Computed values

formula  symmetry  system  theory  computed direct gap Eg,dir [eV]
In3P2Sb  Cmc21  (110) surface, 8.4 Å film  HSE06  1.903